{"compound": "monoclinic Hf2Fe7", "space_group": "C2/m, no. 12", "method": "DFT-r2SCAN", "magnetisation [T]": 1.48, "spin polarisation at Fermi level [%]": -14}
{"compound": "orthorhombic Ce3Pb2Sn5", "space_group": "Cmmm, no. 65", "method": "DFT-r2SCAN", "magnetisation [T]": 0.13, "spin polarisation at Fermi level [%]": 17}
{"compound": "Eu2MgIrO6", "space_group": "P21/c", "method": "DFT-r2SCAN", "magnetisation [T]": 1.08, "spin polarisation at Fermi level [%]": 100}
{"compound": "trigonal KNpF6", "space_group": "P-31c, no. 163", "method": "r2SCAN+U", "magnetisation [T]": 0.15}
{"compound": "monoclinic V2O3(OH)", "space_group": "Pm, no. 6", "method": "r2SCAN+U", "magnetisation [T]": 0.55}
{"compound": "orthorhombic La6GeSb2", "space_group": "Amm2, no. 38", "method": "r2SCAN+rVV10", "magnetisation [T]": 0.082, "spin polarisation at Fermi level [%]": -7}
{"compound": "monoclinic VP4O12", "space_group": "C2/c, no. 15", "method": "r2SCAN+U", "magnetisation [T]": 0.056}
{"compound": "hexagonal CeIBr", "space_group": "P63/mmc, no. 194", "method": "r2SCAN+rVV10", "magnetisation [T]": 0.001, "spin polarisation at Fermi level [%]": -43}